CHGNet 0.3.0 (machine-learned potential) run on LiRh₂In (Fm3̄m, cubic) finished: lowest zone-center optical phonon frequency (negative if imaginary) = 120.2 cm^-1
MACE-MPA-0 (machine-learned potential) run on TaPd₅ (Cmmm, orthorhombic), (010) in-plane biaxial strain of +2.4%, no out-of-plane cell relaxation finished: strain energy per atom = 21.91 meV atom⁻¹, average in-plane stress (σxx + σyy)/2 (tensile > 0) = 8.789 GPa
HSE06+D3(BJ) run on AuAsCO (P2₁/m, monoclinic) (remark: without LO-TO splitting) finished: ω_max(Γ) = 2043 cm^-1
hybrid DFT (HSE06) run on CaSnO₃ (R3̄, rhombohedral), -2% strain applied along the [112̄0] axis (remark: without LO-TO splitting) finished: ω_max(Γ) = 638 cm^-1
HSE06+BSE run on CsZnInBr₂Cl₄ (C2, monoclinic) finished: binding energy Eb of the lowest-energy direct exciton = 1.329 eV, spectral position of the lowest-energy bright exciton = 3.530 eV, BSE refractive index at 589 nm = 1.909
DFT (PBEsol) run on Rb₃LaCl₆ (R3̄, rhombohedral) finished: volume per atom = 37 Å³ per atom
DFT (r2SCAN) run on Ga2InN2As (P3m1) finished: volume per atom = 16 Å³ per atom
PET-OMAD-S (machine-learned potential) run on Sr3CuAg2As3 (R32), -2% biaxial strain in the (10-10) plane finished: volume per atom = 23 Å³ per atom